First-principles data

Calculations on SAt [P1̄] with r²SCAN+D3(BJ) yield a wavenumber of the lowest-lying optical phonon at the Brillouin zone centre (negative if imaginary) of 49.05 cm-1.
Calculations on MgCuAl [Cmcm] with PBEsol yield a wavenumber of the lowest-lying optical phonon at the Brillouin zone centre (negative if imaginary) of 99.86 cm-1, a λep of 0.294 and an electron mean free path λ (300 K) of 16.63 nm.
With r²SCAN, we obtain for Li₄HfS₄ [I4̄2m] a wavenumber of the lowest-lying optical phonon at the Brillouin zone centre (negative if imaginary) of 119.8 cm-1.
Calculations on WPt [Amm2] with MACE-MPA-0 (machine-learned potential) yield a wavenumber of the lowest-lying optical phonon at the Brillouin zone centre (negative if imaginary) of 77.04 cm-1.
Calculations on Ca₂MgTe₃ [P3̄m1] with LDA yield a wavenumber of the lowest-lying optical phonon at the Brillouin zone centre (negative if imaginary) of 70.27 cm-1.
With r²SCAN+D3(BJ), we obtain for SrPdF₆ [Fm3̄m] ((001) plane strained biaxially by +3%) a wavenumber of the lowest-lying optical phonon at the Brillouin zone centre (negative if imaginary) of 13.50 cm-1, a relative permittivity εr (electronic contribution, averaged over directions) of 2.121, an isotropically averaged refractive index n(λ → ∞) of 1.456 and a Δn (ne − no) of 0.004.
With CHGNet 0.3.0 (machine-learned potential), we obtain for L11 CuNi [R-3m] a wavenumber of the lowest-lying optical phonon at the Brillouin zone centre (negative if imaginary) of 104.7 cm-1.
Calculations on CuCd2InSe4 [Cm] (+2% biaxial strain in the (010) plane, other dimensions held) with PBEsol yield a wavenumber of the lowest-lying optical phonon at the Brillouin zone centre (negative if imaginary) of 39.24 cm-1.
With PBEsol, we obtain for Ge₂Sn₄Se₅Te [P3m1] a wavenumber of the lowest-lying optical phonon at the Brillouin zone centre (negative if imaginary) of 31.30 cm-1.
Calculations on TaNiSi [F-43m] (at 10 GPa) with r²SCAN yield a wavenumber of the lowest-lying optical phonon at the Brillouin zone centre (negative if imaginary) of 258.7 cm-1, a λep of 1.329 and an electron mean free path λ (300 K) of 1.507 nm.
Experiment gives unstrained BaZrO3 (Pm-3m) an electronic permittivity of 4. Calculations on BaZrO₃ [I4/mcm] ((001) plane strained biaxially by -1.5%) with PBEsol yield a wavenumber of the lowest-lying optical phonon at the Brillouin zone centre (negative if imaginary) of 79.76 cm-1, a relative permittivity εr (electronic contribution, averaged over directions) of 4.955, an isotropically averaged refractive index n(λ → ∞) of 2.226 and a Δn (ne − no) of 0.013.
Calculations on AuNi5Sn2 [I4/mmm] with PBEsol yield a wavenumber of the lowest-lying optical phonon at the Brillouin zone centre (negative if imaginary) of 53.37 cm-1, a 300 K lattice-scattering resistivity in the basal plane of 19.02 micro-ohm cm, a c-axis electron-phonon resistivity at 300 K of 28.86 micro-ohm cm, a λep of 0.186 and an electron mean free path λ (300 K) of 8.551 nm.
With r²SCAN+D3(BJ), we obtain for CuF3 [C2/m] (-2.4% biaxial strain in the (001) plane) a wavenumber of the lowest-lying optical phonon at the Brillouin zone centre (negative if imaginary) of 169.2 cm-1.
With SevenNet-l3i5 (machine-learned potential), we obtain for ScSbNi2O6 [R3] (-1% biaxial strain in the (11-20) plane) (remark: not the ground state) a wavenumber of the lowest-lying optical phonon at the Brillouin zone centre (negative if imaginary) of 156.6 cm-1.
With rVV10, we obtain for HfPt₂Se₆ [R3̄] a wavenumber of the lowest-lying optical phonon at the Brillouin zone centre (negative if imaginary) of -48.83 cm-1.
Calculations on ZrSe2I2 [C2/m] (+2% biaxial strain in the (001) plane, other dimensions held) with HSE06+D3(BJ) yield a wavenumber of the lowest-lying optical phonon at the Brillouin zone centre (negative if imaginary) of 45.56 cm-1.
With r²SCAN, we obtain for TiRuFeGe [F4̄3m] (+1.5% [001] uniaxial strain) a wavenumber of the lowest-lying optical phonon at the Brillouin zone centre (negative if imaginary) of 216.3 cm-1.
Calculations on BaSnTeO6 [P-6c2] with SevenNet-l3i5 (machine-learned potential) yield a wavenumber of the lowest-lying optical phonon at the Brillouin zone centre (negative if imaginary) of 46.97 cm-1.
With HSE06, we obtain for Ta₂TiNb₃ [R3̄m] a wavenumber of the lowest-lying optical phonon at the Brillouin zone centre (negative if imaginary) of 105.8 cm-1.
Calculations on SrNiGeZn₂ [Cmcm] with PBEsol yield a wavenumber of the lowest-lying optical phonon at the Brillouin zone centre (negative if imaginary) of 33.48 cm-1.
Calculations on SiGe [P6₃mc] ((101̄0) plane strained biaxially by +1%) with GFN1-xTB (tight binding) yield a wavenumber of the lowest-lying optical phonon at the Brillouin zone centre (negative if imaginary) of 53.84 cm-1.
Calculations on Ca₂AuIn [P4/mmm] with rev-vdW-DF2 yield a wavenumber of the lowest-lying optical phonon at the Brillouin zone centre (negative if imaginary) of 71.61 cm-1.
With SevenNet-0 (machine-learned potential), we obtain for CdB₂GeO₆ [R3̄] a wavenumber of the lowest-lying optical phonon at the Brillouin zone centre (negative if imaginary) of 131.9 cm-1.
Calculations on YScIn₂N₄ [I4/mmm] (at p = 16 GPa) with r²SCAN yield a wavenumber of the lowest-lying optical phonon at the Brillouin zone centre (negative if imaginary) of 138.2 cm-1.